[WC] O₃SiZn (Pnma, #62), neutral Si vacancy (VSi), 40-atom host supercell, chemical potentials taken from the elemental phases (remark: doubtful: it includes the strain energy of another functional's geometry): E_form = 12.76 eV
[MACE-MPA-0 (machine-learned potential)] FeIrRhPd (P4mm), neutral Fe vacancy, 32-atom cell, from the pure elements: E_form = 1.66 eV
[r2SCAN meta-GGA] Ba₂NaO₉Ta₃ (P3̄m1, #164), neutral Ba vacancy (VBa), 30-atom host supercell, chemical potentials taken from the elemental phases (remark: doubtful): E_form = 2.65 eV
[DFT (PBEsol)] ordered Mg₀.₅Zn₀.₅Sc (P4mm, #99), neutral Zn vacancy (VZn), 32-atom host supercell, chemical potentials taken from the elemental phases: E_form = 1.34 eV
[rev-vdW-DF2] Ge₂IrRhSr (I4̄m2, #119), neutral Ge vacancy (VGe), 25-atom host supercell, chemical potentials taken from the elemental phases (remark: doubtful: it includes the strain energy of another functional's geometry): E_form = 2.99 eV
[DFT (PBEsol)] ordered In₀.₃₇₅Ga₀.₅Al₀.₁₂₅As (Cm, #8), neutral In vacancy (VIn) (site 2 of 3), 32-atom host supercell, chemical potentials taken from the elemental phases (remark: doubtful): E_form = 2.93 eV
[MACE-MPA-0 (machine-learned potential)] Ag₃AlAu₄ (P4/mmm, #123), neutral antisite Ag on the Au sublattice (AgAu) (13-fold site), 32-atom host supercell, chemical potentials taken from the elemental phases: E_form = 0.28 eV
[HSE06+D3(BJ)] ordered Zr₀.₅Ti₀.₅Se₂ (C2/m, #12), neutral antisite Ti on the Zr sublattice (TiZr), 36-atom host supercell, chemical potentials taken from the elemental phases (remark: doubtful: it includes the strain energy of another functional's geometry): E_form = 0.94 eV
[r2SCAN+rVV10] GaGeMn (I4/mmm, #139), neutral Ge vacancy (VGe), 30-atom host supercell, chemical potentials taken from the elemental phases (remark: doubtful: it includes the strain energy of another functional's geometry): E_form = 1.56 eV
[HSE06 hybrid DFT] Ag₁₂AlMg₃ (P4/mmm, #123), neutral Al self-interstitial (Alᵢ), 32-atom host supercell, chemical potentials taken from the elemental phases (remark: doubtful: it includes the strain energy of another functional's geometry): E_form = 2.57 eV
[DFT (PBEsol)] Cd₂HgS₆Zn₃ (Pm, #6), neutral antisite Hg on the Cd sublattice (HgCd) (site 2 of 2), 24-atom host supercell, chemical potentials taken from the elemental phases: E_form = 0.90 eV
[rVV10] ordered Mg₀.₅Zn₀.₅SnO₂ (Pm, #6), neutral O vacancy (VO) (site 1 of 4), 32-atom host supercell, chemical potentials taken from the elemental phases: E_form = 4.26 eV
[MS-PBEl] Ba₃OSi (Imma, #74), neutral Ba vacancy (VBa) (site 1 of 2), 30-atom host supercell, chemical potentials taken from the elemental phases (remark: doubtful: it includes the strain energy of another functional's geometry): E_form = 1.74 eV
[HSE06 hybrid DFT] Ni₃O₆Pt (R3, #146), neutral antisite Pt on the Ni sublattice (PtNi) (site 1 of 3), 40-atom host supercell, chemical potentials taken from the elemental phases (remark: doubtful: it includes the strain energy of another functional's geometry): E_form = 0.94 eV
[DFT (PBEsol)] CoSiTa₄ (P4/mcc, #124), neutral Si vacancy (VSi), 24-atom host supercell, chemical potentials taken from the elemental phases: E_form = 3.80 eV
[HSE06 hybrid DFT] AuLa₂Mg₄Pd (Amm2, #38), neutral Mg vacancy (VMg) (next to 2 Au, 5 La, 4 Mg and 1 Pd), 32-atom host supercell, chemical potentials taken from the elemental phases (remark: doubtful: it includes the strain energy of another functional's geometry): E_form = 1.55 eV